Simulation summary

DFT (PBEsol) predicts that orthorhombic ZrMoSi(001) (space group Pnma, #62) (16.3 Å film) has a surface energy of 2.62 J m-2.
r2SCAN+SOC predicts that Ga_Ge in tetragonal Mg2AgGeTe4 (space group I-42m, #121) (1 in 5) (remark: doubtful: it includes the strain energy of another functional's geometry) has an energy of substitution of -1.48 eV.
SCAN+rVV10 gives hexagonal LaCo3CuC (space group P6/mmm, #191) a mean density of states in a window of roughly ±0.4 eV centred on E_F of 0.663 states/eV per atom.
DFT (r2SCAN) gives a freestanding sheet of monoclinic MgMn2Cl6 (space group C2/m, #12) (1 layer) (remark: not the ground state; doubtful: it includes the strain energy of another functional's geometry) an E_form of -1.80 eV per atom.
DFT (r2SCAN) predicts that Zn_Ga× (site 3 of 3) in tetragonal Ba2ZnGa4Ge3 (space group P-4m2, #115) (30-atom cell, from the pure elements) has a formation energy E_f of 0.14 eV.
PET-OMat-S (machine-learned potential) gives tetragonal Ca2Mn3NiAs4 (space group P-4m2, #115) an atomic volume of 17.9 Å3/atom.
PET-OMat-S (machine-learned potential) gives Na substituting for Zr in Hf3Zr3FeBi2 (space group P31m) (1 in 9) an energy of substitution of 1.25 eV.
DFT (r2SCAN) predicts that orthorhombic BaCaZnAs2(110) (space group Cmc21, #36) (8.4 Å film) has an E_vac − E_VBM of 3.11 eV.
r2SCAN+rVV10 gives the (010) surface of MnFe3Co2 (space group Cmmm) (11.9 Å film) a mean density of states in a window of roughly ±0.2 eV centred on E_F of 0.663 states/eV per atom, an electron spin polarization in an energy window around E_F of -48.74 % and a max. atomic spin moment m_s of 3.258 μ_B.
hybrid DFT (HSE06) gives AuGaS2 (space group R-3m) a theoretical min. direct gap of 2.464 eV.
hybrid DFT (HSE06) predicts that tetragonal CoAl3(100) (space group P42/mnm, #136) (6.2 Å film) (remark: doubtful: it includes the strain energy of another functional's geometry) has a surface energy of 2.11 J m-2.
r2SCAN+D3(BJ)-ATM predicts that Sn_Bi (site 1 of 2) in rhombohedral CaBiO3 (space group R3, #146) (1 in 6) has a net spin magnetization integrated over the cell of 1 μ_B and a max. atomic spin moment m_s of 0.172 μ_B.
DFT (PBEsol) predicts that tetragonal Ti4NiZn(110) (space group P4/mmm, #123) (8.4 Å film) has a surface energy of 2.12 J m-2.
r2SCAN+rVV10 gives P_Ni× in tetragonal Nb4NiP (space group P4/mcc, #124) (24-atom cell, from the pure elements) a formation energy E_f of -2.39 eV.
hybrid DFT (HSE06) predicts that tetragonal CsAuC2(110) (space group P4/mmm, #123) (16.7 Å film) has a theoretical band gap of 2.70 eV.
hybrid DFT (HSE06) gives V_S× (5-fold site) in monoclinic K2CaSn2S4 (space group C2/m, #12) (27-atom cell) a largest host-atom relaxation distance of 0.555 angstrom.